First-principles data

Within rev-vdW-DF2, Al(Me-amd)(C2H5) adsorbed on Al/Cu-terminated η2-CuAl(001) (axes b < c < a) (Me-amd: N,N'-dimethylacetamidinate) (remark: this method missed its lab check) is found to have a ΔE_form (ref. Al(s), CH4(g), NH3(g), H2(g)) of 2.64 eV.

Interstitial Ir (Ir_i) in alpha-quartz SiO2 (P3_221) (charge +2, spin 1/2, about C1 symmetry, nucleus: O with 2 Si at 1.62 to 1.64 Å, 2.78 Å from the atom with the most spin) was studied in r2SCAN on HSE06 geometries (remark: in a test radical the isotropic part was over 25% off the all-electron value), where its isotropic ¹⁷O HFCC equals -14.6 MHz and its anisotropic part b of the ¹⁷O hyperfine interaction (A∥ = a_iso + 2b) equals -5.06 MHz.

Within DFT-r2SCAN, cleavage along a (111) plane doped with Nb at Co sites in cubic CoSi2 (Fm-3m) (fluorite-type structure, 2.05 Nb per nm² or 1 per 4 primitive cells of the plane, neutral cell, cut between atomic planes 1.53 Å apart, with Si outermost on both sides) (remark: not checked against measurements) is found to have a relaxed ΔW_sep per Nb atom (bulk-to-surface E_seg, negative if embrittling) of -1.28 eV, a relative change in relaxed W_sep vs. the pure crystal of -12.5 % and a relaxed cleavage energy (sum over both faces) of 2.94 J m⁻².

Within LAK on r2SCAN geometries, an O atom (bonded to 2 In, 1 Ga and 1 Zn at 1.94 to 2.21 Å) in amorphous In-Ga-Zn oxide (In:Ga:Zn = 3:1:1) (defect-free, quenched sample 5) (remark: such values missed their lab check; a learned potential made the glass; the sign means little, as η is near 1) is found to have a ¹⁷O QCC (C_Q) of 1.70 MHz.

the transition state for diffusion of F into the Al/Ir-terminated IrAl(110) surface (the most weakly bound atom of an adsorbed layer of 5.9 F atoms/nm² (3 per cell), with the others left on the surface, between its most stable site on the surface and that up to 2.15 Å deep) was studied in rev-vdW-DF2 (remark: a whole plane shifted sideways, so it may depend on the slab's size; the saddle leads to a state with another adatom moved), where its signed vertical distance of F above the clean slab's top atoms equals -1.12 angstrom, its F–Al nearest-neighbour distance equals 1.86 angstrom, its F–Ir nearest-neighbour distance equals 2.15 angstrom, its distance d_F–F to the nearest neighbouring F of the overlayer equals 4.83 angstrom and its AIM atomic charge q_F equals -0.93 e.

Within LAK on r2SCAN geometries, a Ga atom (bonded to 4 O; 3.60 Å from the defect) at an O vacancy (charge 0; the missing O was bonded to 3 Ga; nearest metals Ga at 1.4 Å, Ga at 1.7 Å, Ga at 2.4 Å, Ga at 3.5 Å and In at 3.6 Å) in amorphous In-Ga-Zn oxide (In:Ga:Zn = 1:4:1) (remark: such values missed their lab check; a learned potential made the glass) is found to have a ⁷¹Ga QCC (C_Q) of -17.9 MHz.

Within r2SCAN+rVV10, a surface Ta atom (bonded to H and 3 N, and to 2 C and S of the adsorbate; 0.1 Å above the adsorbate-free surface's top heavy atom) beside reacted EtSH (split into C2H5 (on Ta), S (on Ta) and H (on Ta)) on bare θ-TaN(0001), ending in Ta (coverage 1.12 per nm²) (remark: the surface is metastable, as it has a lower form; other products may be lower) is found to have a tantalum–hydrogen bond length of 2.17 angstrom, a smallest bond length d(Ta–N) of 2.27 angstrom, a longest Ta–N bond length of 2.30 angstrom, a distance from Ta to the nearest C atom of the adsorbate of 2.39 angstrom, a maximum bond length r_max(Ta–C_ads) of 2.67 angstrom and a length of the Ta-S bond to the adsorbed species of 2.61 angstrom.

The P-Si pair (P_In–Si_In) in ZB InP (charge +1, atom: P with 3 P at 2.24 to 2.27 Å, part of the defect) was studied in r2SCAN ΔSCF (remark: such values missed their lab check, which had only other elements; one k-point can split like atoms by about 0.3 eV), where its P 2p core-level shift (CLS) referenced to the ideal bulk crystal equals 1.91 eV, its initial-state term of ΔEB(P 2p) (defective minus perfect crystal) equals 1.66 eV and its screening contribution to the P 2p binding-energy shift with respect to the pristine crystal equals 0.25 eV.